Simulation summary

## monoclinic BaCaRh<sub>4</sub>In<sub>2</sub> (P2/m), +1.2% biaxial strain in the (001) plane
PBEsol+DMFT results
largest lasting moment of a d shell in the paramagnet: 0.117 μB
largest instantaneous moment of a d shell: 1.135 μB
mass enhancement of the quasiparticles: 1.209

## monoclinic Nb<sub>8</sub>Co<sub>4</sub>SnSb<sub>3</sub> (Cm), -3.6% biaxial strain in the (100) plane
PBEsol+DMFT results
largest lasting moment of a d shell in the paramagnet: 0.249 μB
largest instantaneous moment of a d shell: 1.753 μB
mass enhancement of the quasiparticles: 1.266

## rhombohedral Ca<sub>3</sub>FeRuO<sub>8</sub> (R3m), on the lattice of Ba3FeRuO8
PBEsol+DMFT results
largest lasting moment of a d shell in the paramagnet: 3.798 μB
largest instantaneous moment of a d shell: 3.952 μB

## FePSe (P21/c), -0.75% uniaxial strain along [001]
PBEsol+DMFT results
largest lasting moment of a d shell in the paramagnet: 0.005 μB
largest instantaneous moment of a d shell: 1.592 μB

## monoclinic Ti<sub>3</sub>Si<sub>2</sub>O (C2/m)
PBEsol+DMFT results
largest lasting moment of a d shell in the paramagnet: 0.147 μB
largest instantaneous moment of a d shell: 1.616 μB
mass enhancement of the quasiparticles: 1.217

## L12 PtNi<sub>3</sub>, +1% biaxial strain in the (111) plane
PBEsol+DMFT results
largest lasting moment of a d shell in the paramagnet: 0.316 μB
largest instantaneous moment of a d shell: 1.055 μB
mass enhancement of the quasiparticles: 1.979

## monoclinic RuNiCo<sub>4</sub> (C2/m), on the lattice of RuIrCo4
PBEsol+DMFT results
largest lasting moment of a d shell in the paramagnet: 1.406 μB
largest instantaneous moment of a d shell: 1.844 μB
mass enhancement of the quasiparticles: 3.157

## Fe2Si (P-3m1), +1.6% uniaxial strain along [0001], other dimensions held
PBEsol+DMFT results
largest lasting moment of a d shell in the paramagnet: 2.316 μB
largest instantaneous moment of a d shell: 2.585 μB

## tetragonal Fe<sub>2</sub>Rh<sub>8</sub>Zn<sub>2</sub>SnPb<sub>3</sub> (I4/mmm)
PBEsol+DMFT results
largest lasting moment of a d shell in the paramagnet: 2.876 μB
largest instantaneous moment of a d shell: 2.993 μB

## Nb2AlC MAX phase (P63/mmc)
PBEsol+DMFT results
largest lasting moment of a d shell in the paramagnet: 0.060 μB
largest instantaneous moment of a d shell: 1.696 μB
mass enhancement of the quasiparticles: 1.081

## monoclinic Cu<sub>2</sub>GaMnSe<sub>4</sub> (C2)
PBEsol+DMFT results
largest lasting moment of a d shell in the paramagnet: 4.211 μB
largest instantaneous moment of a d shell: 4.291 μB

## cubic MgNbOsAl (F-43m)
PBEsol+DMFT results
largest lasting moment of a d shell in the paramagnet: 0.048 μB
largest instantaneous moment of a d shell: 1.711 μB

## orthorhombic W<sub>3</sub>Ru<sub>3</sub>AgAl (Pmm2)
PBEsol+DMFT results
largest lasting moment of a d shell in the paramagnet: 0.215 μB
largest instantaneous moment of a d shell: 1.567 μB
mass enhancement of the quasiparticles: 1.145

## V2Sn3Te10 (C2/m)
PBEsol+DMFT results
largest lasting moment of a d shell in the paramagnet: 1.689 μB
largest instantaneous moment of a d shell: 2.389 μB
mass enhancement of the quasiparticles: 2.308

## orthorhombic FePtNi (Amm2)
PBEsol+DMFT results
largest lasting moment of a d shell in the paramagnet: 2.525 μB
largest instantaneous moment of a d shell: 2.769 μB

## orthorhombic CrCu<sub>3</sub> (Pmmn), -1% biaxial strain in the (001) plane
PBEsol+DMFT results
largest lasting moment of a d shell in the paramagnet: 3.937 μB
largest instantaneous moment of a d shell: 4.081 μB

## WV2S2Se4 (P3m1), +4.5% shear strain between [11-20] and [1-100]
PBEsol+DMFT results
largest lasting moment of a d shell in the paramagnet: 0.566 μB
largest instantaneous moment of a d shell: 1.868 μB
mass enhancement of the quasiparticles: 1.567

## 3R-MoS<sub>2</sub>, +4.5% shear strain between [11-20] and [0001]
PBEsol+DMFT results
largest lasting moment of a d shell in the paramagnet: 0.047 μB
largest instantaneous moment of a d shell: 1.719 μB

## rhombohedral V<sub>2</sub>Se<sub>3</sub>Te (R3m), on the lattice of Mo2Se3Te
PBEsol+DMFT results
largest lasting moment of a d shell in the paramagnet: 0.743 μB
largest instantaneous moment of a d shell: 1.970 μB
mass enhancement of the quasiparticles: 1.758

## hexagonal La<sub>2</sub>PdNiSb<sub>2</sub> (P-6m2)
PBEsol+DMFT results
largest lasting moment of a d shell in the paramagnet: 0.037 μB
largest instantaneous moment of a d shell: 0.963 μB
mass enhancement of the quasiparticles: 1.054

## tetragonal MnPt<sub>7</sub> (I4/mmm), +2.25% uniaxial strain along [001]
PBEsol+DMFT results
largest lasting moment of a d shell in the paramagnet: 4.166 μB
largest instantaneous moment of a d shell: 4.245 μB

## monoclinic Re<sub>3</sub>Fe<sub>2</sub>Co<sub>3</sub> (Pm)
PBEsol+DMFT results
largest lasting moment of a d shell in the paramagnet: 1.542 μB
largest instantaneous moment of a d shell: 2.295 μB
mass enhancement of the quasiparticles: 2.157

## tetragonal Au<sub>2</sub>Cu<sub>2</sub>O<sub>3</sub> (I4<sub>1</sub>/amd), on the lattice of Ag2Cu2O3
PBEsol+DMFT results
largest lasting moment of a d shell in the paramagnet: 0.849 μB
largest instantaneous moment of a d shell: 0.946 μB

## Hf6CoSe2 (P-62m), +2.4% uniaxial strain along [1-100]
PBEsol+DMFT results
largest lasting moment of a d shell in the paramagnet: 0.077 μB
largest instantaneous moment of a d shell: 1.438 μB
mass enhancement of the quasiparticles: 1.045

## orthorhombic V<sub>2</sub>ClI<sub>5</sub> (Amm2)
PBEsol+DMFT results
largest lasting moment of a d shell in the paramagnet: 2.092 μB
largest instantaneous moment of a d shell: 2.443 μB

## CsCrAs2S7 (C2)
PBEsol+DMFT results
remark: not the ground state
largest lasting moment of a d shell in the paramagnet: 3.101 μB
largest instantaneous moment of a d shell: 3.307 μB

## Ta3CrAl2C2 (P3m1), +2% biaxial strain in the (0001) plane
PBEsol+DMFT results
largest lasting moment of a d shell in the paramagnet: 0.429 μB
largest instantaneous moment of a d shell: 2.015 μB
mass enhancement of the quasiparticles: 1.204

## orthorhombic PtPdCu<sub>3</sub> (Imm2)
PBEsol+DMFT results
largest lasting moment of a d shell in the paramagnet: 0.024 μB
largest instantaneous moment of a d shell: 0.659 μB
mass enhancement of the quasiparticles: 1.011

## cubic PtCo<sub>3</sub>Al<sub>4</sub> (Im-3m)
PBEsol+DMFT results
largest lasting moment of a d shell in the paramagnet: 0.364 μB
largest instantaneous moment of a d shell: 1.361 μB
mass enhancement of the quasiparticles: 1.687

## SnTiSe2Te2 (P3m1), at 1.5 GPa
PBEsol+DMFT results
largest lasting moment of a d shell in the paramagnet: 0.086 μB
largest instantaneous moment of a d shell: 1.496 μB
mass enhancement of the quasiparticles: 1.065

## orthorhombic Sr<sub>4</sub>Ni<sub>3</sub>P (Pmm2)
PBEsol+DMFT results
largest lasting moment of a d shell in the paramagnet: 0.114 μB
largest instantaneous moment of a d shell: 0.915 μB
mass enhancement of the quasiparticles: 1.301

## trigonal RuNi<sub>3</sub>Co<sub>2</sub> (P3m1)
PBEsol+DMFT results
largest lasting moment of a d shell in the paramagnet: 0.864 μB
largest instantaneous moment of a d shell: 1.650 μB
mass enhancement of the quasiparticles: 2.080